We ran rev-vdW-DF2 on the reaction Rh(CH2CHCH2)(CO)2* → Rh(CO)2* + CH2CHCH2* on Si-terminated MnP-type RhSi(011) (axes b < a < c) (remark: this method puts whole depositions too far uphill) and found that its reaction energy with each species adsorbed separately is -0.45 eV.

We ran RPBE on the Σ89 (994)[1-10] symmetric tilt grain boundary in bcc Mo (remark: not checked against measurements) and found that its separation work is 3.65 J/m².

When C incorporated on the Si sublattice complexed with Ga incorporated on the Si sublattice in alpha-quartz SiO2 (charge -1, C1 symmetry, local vibrational mode: the highest of 5, mainly a stretch of O-C) is calculated with PBEsol at r2SCAN's lattice (remark: its lab check passed, but had no case like this; may lie within the host's longitudinal optical band), the harmonic wavenumber is 1219 cm-1.

When the reaction Al(NMe2)2* + F* + Ga(NMe2)3(g) → Al(NMe2)3* + GaF(NMe2)2(g) at a top Al atom (originally bonded to 5 F) on (01-12) surface of α-AlF3 at its pentacoordinate site (simulation cell with a 1.92 nm² cross-section parallel to the surface) is calculated with ωB97M-V//r2SCAN+rVV10 (remark: not checked against measurements; a state may be metastable), the ligand-uptake reaction energy is 0.58 eV.

When P incorporated on the Zn sublattice in zinc-blende ZnSe [F-43m] is calculated with DFT-r2SCAN, the unpaired-spin count for q = +3 is 0.0, the unpaired-spin count for q = +2 is 1, the unpaired-spin count for q = +1 is 0.0, the unpaired-spin count for q = 0 is 1, the unpaired-spin count for q = -1 is 0.0 and the μ_P in the PAW sphere at defect charge state q = +2 is 0.13 μB.

We ran optB88-vdW//rev-vdW-DF2 on AlCl3F* → AlCl2F* + Cl* on the Al-terminated Al3Ta(110) surface (remark: the same calculation in rev-vdW-DF2 missed its lab check) and found that its transition-state energy relative to the adsorbed reactant is 0.01 eV.

We ran DD-PBE0 on incorporated water (one molecule, as H2O or two hydroxyls) in low-density InGaZnO4 glass (ρ = 5.53 g·cm⁻³) (at a site beside a void where it rests at charge 0 as two hydroxyls, with O bonded to Ga at 1.87 Å, Zn at 1.94 Å, and O bonded to Zn at 2.02 Å, Zn at 2.02 Å, In at 2.42 Å, Fermi level at the conduction band minimum, against water vapour) (remark: a learned potential made the glass; not checked against measurements, and a related check on crystals missed; without dispersion; one site in one model) and found that its charged-state formation energy (q = 0) is -1.07 eV.

When glide on (111) with slip vector 1/6[11-2] in Cd1 Se1 [F-43m] (glide set, on the plane adjacent to a pre-existing intrinsic stacking fault, as in twinning) is calculated with PBEsol on r2SCAN geometries (remark: not checked against measurements), the γus (normal relaxation only, referenced to perfect crystal) is 604 mJ/m² and the γ at the end point of the slip curve, zero at the perfect crystal, atoms relaxed only perpendicular to the slip plane is 6.3 mJ/m².

We ran optB88-vdW//r2SCAN+rVV10 on the reaction O-[C6H15Si]* + MoCl5 → O-MoCl4* + [C6H15Si]Cl at a full inhibitor layer of butyl(dimethylamino)dimethylsilane (bound by SiMe2(nBu)(NMe2) + H* → SiC6H15* + C2H7N; 2.7 per nm²) on a-Al2O3 (7.2 OH/nm²) (cell footprint 1.11 nm²) (remark: not checked against measurements; one patch of a glass that a learned potential made; the separated products may be too high; the slab has a lower form) and found that its ΔE_rxn (separated reactants → separated products) is 0.05 eV.

When an oxygen divacancy in Hf1 O4 Zr1 [Pc] (polar orthorhombic phase, Hf and Zr in alternate (001) planes, charge +2, on the O site with 2 Hf at 2.04 to 2.13 Å and 1 Zr at 2.17 Å and the O site with 2 Hf at 2.12 to 2.24 Å and 2 Zr at 2.15 to 2.26 Å, atom: O with 2 Hf at 2.09 to 2.72 Å and 2 Zr at 2.12 to 2.30 Å, 2.3 Å from the defect) is calculated with r2SCAN ΔSCF (remark: such values missed their lab check), the O 1s core-level shift relative to the same site in the perfect crystal is 0.66 eV, the O 1s core-level shift with respect to the site-averaged pristine bulk value is 0.44 eV, the O 1s BE shift due to initial-state effects, relative to the same lattice site in the pristine bulk is 0.84 eV and the final-state contribution to the O 1s core-level shift relative to the same site in the perfect crystal is -0.18 eV.

When the aqueous conversion of [Zn(HCO3)(OH)(H2O)3] (trigonal bipyramidal, singlet, ligand bound by 1 O, protonated at O) to [Zn(HCO3)(OH)(H2O)2] (tetrahedral, singlet, ligand bound by 1 O, protonated at O) (balanced by liquid water; ligand, in any protonation state: carbonate) is calculated with ωB97M-V/SMD//B3LYP-D4 with no outer waters (remark: not checked against measurements), the standard Gibbs free energy change at 25 °C is -2.1 kJ/mol.

We ran PW6B95-D3(BJ)//ωB97X-D3(BJ) on the product complex of the gas-phase reaction Zr(N(CH3)2)4 + Si(NH2)4 → Zr(NHSi(NH2)3)(N(CH3)2)3 + HN(CH3)2 (singlet; second reactant: a molecular model of an amino group; surface modeled: silicon nitride) (remark: not checked against measurements) and found that its enthalpy relative to the separated reactants at 298 K is -101.2 kJ/mol.